1. TaMo3Se6Te2 in P3m1: hybrid DFT (HSE06) largest spin moment on one atom 0.482 μB
2. Mg2MnSe3 in Imm2, (100) surface, 6.3 Å thick layer: DFT (LDA) (remark: not the ground state) largest spin moment on one atom 4.613 μB
3. Ti4RhCo in P4/mmm: hybrid DFT (HSE06) (remark: doubtful) largest spin moment on one atom 1.550 μB
4. cobalt metaborate in C2/c: r²SCAN+rVV10 (remark: not the ground state; doubtful: the cell isn't fully relaxed) largest spin moment on one atom 2.662 μB